| compound | system | method | formation energy [eV] |
|---|---|---|---|
| tetragonal BaNi₂P₄ | neutral vacancy on the barium sublattice, 28-atom cell, from the pure elements | PET-OMat-S (machine-learned potential) | 3.67 |